At the HSE06 on r2SCAN geometries level, an In atom (bonded to 5 O; 2.44 Å from the defect) at interstitial H (charge -1; as a hydroxyl; nearest metals In at 2.4 Å, In at 2.6 Å, In at 2.6 Å, Ga at 2.7 Å and In at 3.0 Å) in amorphous oxide with a metal composition of In:Ga:Zn = 5:1:3 (remark: such values missed their lab check, which had only other elements; a learned potential made the glass; the structure isn't a minimum in HSE06; it may ionize in a larger cell; metals trap two of the electrons, and in HSE06 such forms are almost never as stable as charge +1) shows a quadrupole coupling C_Q of ¹¹⁵In of -93 MHz.

At the LAK on r2SCAN geometries level, an In atom (with a share of the trapped electrons; neighbours O at 2.14, 2.22, 2.23, 2.25 and 2.32 Å; nearest metal In at 2.94 Å; 2.48 Å from the defect) at interstitial H (charge -1; as a hydroxyl; nearest metals In at 2.5 Å, In at 2.5 Å, In at 2.6 Å, In at 2.8 Å and In at 2.8 Å) in In$_{2}$O$_{3}$ with an amorphous structure (remark: such values missed their lab check, which had only other elements; a learned potential made the glass; it may ionize in a larger cell; metals trap two of the electrons, and in HSE06 such forms are almost never as stable as charge +1; includes a lasting rearrangement of the glass) shows a quadrupole coupling C_Q of ¹¹⁵In of 196 MHz and a field-gradient asymmetry η of 0.16.

According to LAK on r2SCAN geometries, an In atom (bonded to 5 O; to 6 O without the defect; 2.48 Å from the defect) at an O vacancy (charge +2; the missing O was bonded to 3 In and 1 Ga; nearest metals Ga at 1.9 Å, In at 2.3 Å, In at 2.5 Å, In at 2.5 Å and In at 3.4 Å) in a-InGaO (In:Ga = 3:1) (remark: such values missed their lab check, which had only other elements; a learned potential made the glass; includes a lasting rearrangement of the glass) has a quadrupole coupling C_Q of ¹¹⁵In of -138 MHz.

At the LAK on r2SCAN geometries level, an In atom (bonded to 5 O at 2.01 to 2.26 Å) in a-InGaO (In:Ga = 1:2) (defect-free quenched configuration #2) (remark: such values missed their lab check, which had only other elements; a learned potential made the glass) shows a quadrupole coupling C_Q of ¹¹⁵In of -406 MHz.

According to LAK on r2SCAN geometries, an In atom (bonded to 6 O at 2.11 to 2.40 Å) in InGaZnO$_{4}$ with an amorphous structure (defect-free quenched configuration #8) (remark: such values missed their lab check, which had only other elements; a learned potential made the glass) has a quadrupole coupling C_Q of ¹¹⁵In of 149 MHz.

At the r2SCAN level, an In atom (bonded to 5 O; 2.51 Å from the defect) at an O vacancy holding one H (charge +1; as H on metal; the missing O was bonded to 3 In and 1 Zn; nearest metals In at 2.0 Å, In at 2.3 Å, In at 2.5 Å, Zn at 2.6 Å and Zn at 2.6 Å) in amorphous In-Zn oxide (In:Zn = 1:1) (remark: such values missed their lab check, which had only other elements; a learned potential made the glass) shows a quadrupole coupling C_Q of ¹¹⁵In of 198 MHz and a field-gradient asymmetry η of 0.74.

At the LAK on r2SCAN geometries level, an In atom (bonded to 5 O and 1 H; to 5 O without the defect; 2.21 Å from the defect) at an O vacancy holding two H (charge +2; as one H on metal and a hydroxyl; the missing O was bonded to 4 In; nearest metals In at 2.1 Å, In at 2.2 Å, In at 2.3 Å, In at 2.7 Å and In at 3.6 Å) in amorphous In-Ga-Zn oxide (In:Ga:Zn = 4:1:1) (remark: such values missed their lab check, which had only other elements; a learned potential made the glass; includes a lasting rearrangement of the glass) shows a quadrupole coupling C_Q of ¹¹⁵In of 280 MHz.

According to LAK on r2SCAN geometries, an In atom (bonded to 6 O; 2.57 Å from the defect) at interstitial H (charge +1; as a hydroxyl; nearest metals Zn at 2.3 Å, Zn at 2.5 Å, Zn at 2.5 Å, In at 2.6 Å and Ga at 2.7 Å) in amorphous oxide with a metal composition of In:Ga:Zn = 1:1:4 (remark: such values missed their lab check, which had only other elements; a learned potential made the glass) has a quadrupole coupling C_Q of ¹¹⁵In of -193 MHz.

At the LAK on r2SCAN geometries level, an In atom (bonded to 5 O; 3.80 Å from the defect) at an O vacancy (charge +2; the missing O was bonded to 1 In, 1 Ga and 2 Zn; nearest metals Zn at 2.1 Å, In at 2.5 Å, Ga at 2.6 Å, Zn at 2.7 Å and Zn at 3.5 Å) in amorphous oxide with a metal composition of In:Ga:Zn = 4:2:3 (remark: such values missed their lab check, which had only other elements; a learned potential made the glass; includes a lasting rearrangement of the glass) shows a quadrupole coupling C_Q of ¹¹⁵In of -285 MHz.

According to HSE06 on r2SCAN geometries, an In atom (bonded to 6 O at 2.07 to 2.23 Å) in a-InGaO (In:Ga = 2:1) (defect-free quenched configuration #2) (remark: such values missed their lab check, which had only other elements; a learned potential made the glass; the sign means little, as η is near 1) has a quadrupole coupling C_Q of ¹¹⁵In of -168 MHz.

At the r2SCAN level, an In atom (bonded to 6 O; 3.91 Å from the defect) at interstitial H (charge -1; as a hydroxyl; nearest metals Zn at 2.5 Å, In at 2.6 Å, In at 2.7 Å, In at 3.4 Å and In at 3.6 Å) in amorphous oxide with a metal composition of In:Ga:Zn = 10:1:1 (remark: such values missed their lab check, which had only other elements; a learned potential made the glass; it may ionize in a larger cell; metals trap two of the electrons, and in HSE06 such forms are almost never as stable as charge +1; includes a lasting rearrangement of the glass) shows a quadrupole coupling C_Q of ¹¹⁵In of -240 MHz and a field-gradient asymmetry η of 0.79.

According to r2SCAN, an In atom (bonded to 5 O; to 6 O without the defect; 2.01 Å from the defect) at an O vacancy (charge 0; the missing O was bonded to 3 In; nearest metals In at 1.9 Å, In at 1.9 Å, In at 2.0 Å, Ga at 3.5 Å and In at 3.8 Å) in amorphous oxide with a metal composition of In:Ga:Zn = 3:1:1 (remark: such values missed their lab check, which had only other elements; a learned potential made the glass; the sign means little, as η is near 1) has a quadrupole coupling C_Q of ¹¹⁵In of -134 MHz and a field-gradient asymmetry η of 0.95.

According to LAK on r2SCAN geometries, an In atom (bonded to 5 O; 3.94 Å from the defect) at interstitial H (charge -1; as a hydroxyl; nearest metals Zn at 2.5 Å, In at 2.7 Å, Zn at 2.7 Å, In at 3.0 Å and Ga at 3.1 Å) in amorphous oxide with a metal composition of In:Ga:Zn = 2:2:1 (remark: such values missed their lab check, which had only other elements; a learned potential made the glass; metals trap two of the electrons, and in HSE06 such forms are almost never as stable as charge +1; the sign means little, as η is near 1) has a quadrupole coupling C_Q of ¹¹⁵In of 208 MHz.

According to LAK on r2SCAN geometries, an In atom (bonded to 5 O; 3.21 Å from the defect) at interstitial H (charge +1; as a hydroxyl; nearest metals Zn at 2.3 Å, Ga at 2.5 Å, In at 2.7 Å, Zn at 2.8 Å and Ga at 3.0 Å) in amorphous oxide with a metal composition of In:Ga:Zn = 1:2:1 (remark: such values missed their lab check, which had only other elements; a learned potential made the glass; includes a lasting rearrangement of the glass; the sign means little, as η is near 1) has a quadrupole coupling C_Q of ¹¹⁵In of -173 MHz.

According to HSE06 on r2SCAN geometries, an In atom (bonded to 5 O; 3.91 Å from the defect) at interstitial H (charge -1; as a hydroxyl; nearest metals Ga at 2.4 Å, Zn at 2.5 Å, In at 3.1 Å, Ga at 3.4 Å and Zn at 3.7 Å) in amorphous oxide with a metal composition of In:Ga:Zn = 1:3:2 (remark: such values missed their lab check, which had only other elements; a learned potential made the glass; it may ionize in a larger cell; metals trap two of the electrons, and in HSE06 such forms are almost never as stable as charge +1; the sign means little, as η is near 1) has a quadrupole coupling C_Q of ¹¹⁵In of 196 MHz.

At the HSE06 on r2SCAN geometries level, an In atom (bonded to 6 O; 3.42 Å from the defect) at an O vacancy holding two H (charge 0; as two H on metals; the missing O was bonded to 2 In and 2 Zn; nearest metals Zn at 2.1 Å, Zn at 2.2 Å, In at 2.2 Å, In at 2.5 Å and Zn at 3.5 Å) in amorphous In-Ga-Zn oxide (In:Ga:Zn = 1:1:2) (remark: such values missed their lab check, which had only other elements; a learned potential made the glass) shows a quadrupole coupling C_Q of ¹¹⁵In of -129 MHz.

At the HSE06 on r2SCAN geometries level, an In atom (bonded to 5 O and 1 H; to 5 O without the defect; 1.92 Å from the defect) at interstitial H (charge -1; as H on metal; nearest metals In at 1.9 Å, In at 1.9 Å, Zn at 2.7 Å, In at 3.2 Å and In at 3.3 Å) in amorphous oxide with a metal composition of In:Ga:Zn = 3:2:1 (remark: such values missed their lab check, which had only other elements; a learned potential made the glass; usually not the lowest form at this charge) shows a quadrupole coupling C_Q of ¹¹⁵In of 199 MHz.

According to LAK on r2SCAN geometries, an In atom (bonded to 5 O and 1 H; to 6 O without the defect; 1.92 Å from the defect) at an O vacancy holding one H (charge +1; as H on metal; the missing O was bonded to 2 In, 1 Ga and 1 Zn; nearest metals Ga at 1.8 Å, In at 2.1 Å, Zn at 2.5 Å, In at 2.5 Å and In at 3.6 Å) in amorphous oxide with a metal composition of In:Ga:Zn = 2:3:1 (remark: such values missed their lab check, which had only other elements; a learned potential made the glass; the sign means little, as η is near 1) has a quadrupole coupling C_Q of ¹¹⁵In of 170 MHz.

According to HSE06 on r2SCAN geometries, an In atom (with a share of the trapped electrons; neighbours O at 2.11, 2.16, 2.25, 2.34 and 2.62 Å; nearest metal In at 2.98 Å; 2.4 Å from the defect) at an O vacancy (charge 0; the missing O was bonded to 4 In; nearest metals In at 2.0 Å, In at 2.1 Å, In at 2.3 Å, In at 2.4 Å and In at 3.5 Å) in a-InZnO (In:Zn = 5:1) (remark: such values missed their lab check, which had only other elements; a learned potential made the glass; it may ionize in a larger cell) has a quadrupole coupling C_Q of ¹¹⁵In of 311 MHz and a field-gradient asymmetry η of 0.38.

According to LAK on r2SCAN geometries, an In atom (bonded to 6 O; 3.55 Å from the defect) at an O vacancy holding one H (charge +1; as H on metal; the missing O was bonded to 3 In and 1 Zn; nearest metals Zn at 1.7 Å, In at 2.2 Å, In at 2.5 Å, In at 2.6 Å and In at 3.4 Å) in amorphous In-Ga-Zn oxide (In:Ga:Zn = 3:1:2) (remark: such values missed their lab check, which had only other elements; a learned potential made the glass; includes a lasting rearrangement of the glass) has a quadrupole coupling C_Q of ¹¹⁵In of -84 MHz.

At the LAK on r2SCAN geometries level, an In atom (bonded to 5 O at 2.09 to 2.20 Å) in amorphous oxide with a metal composition of In:Ga:Zn = 2:1:1 (defect-free quenched configuration #5) (remark: such values missed their lab check, which had only other elements; a learned potential made the glass) shows a quadrupole coupling C_Q of ¹¹⁵In of 155 MHz.

At the r2SCAN level, an In atom (bonded to 6 O; 3.16 Å from the defect) at interstitial H (charge -1; as H on metal; nearest metals Ga at 1.6 Å, Ga at 2.4 Å, Zn at 2.4 Å, Zn at 2.9 Å and In at 3.2 Å) in amorphous oxide with a metal composition of In:Ga:Zn = 5:1:6 (remark: such values missed their lab check, which had only other elements; a learned potential made the glass; usually not the lowest form at this charge; the sign means little, as η is near 1) shows a quadrupole coupling C_Q of ¹¹⁵In of -237 MHz and a field-gradient asymmetry η of 0.95.

According to r2SCAN, an In atom (bonded to 6 O at 2.12 to 2.23 Å) in a-InZnO (In:Zn = 1:2) (defect-free quenched configuration #2) (remark: such values missed their lab check, which had only other elements; a learned potential made the glass; the sign means little, as η is near 1) has a quadrupole coupling C_Q of ¹¹⁵In of 120 MHz and a field-gradient asymmetry η of 0.96.

At the LAK on r2SCAN geometries level, an In atom (bonded to 5 O and 1 H; to 6 O without the defect; 2.01 Å from the defect) at an O vacancy holding two H (charge +2; as one H on metal and a hydroxyl; the missing O was bonded to 1 In and 2 Ga; nearest metals Ga at 1.6 Å, In at 2.1 Å, Ga at 2.7 Å, Ga at 3.0 Å and In at 3.2 Å) in a-InGaO (In:Ga = 1:1) (remark: such values missed their lab check, which had only other elements; a learned potential made the glass) shows a quadrupole coupling C_Q of ¹¹⁵In of 198 MHz.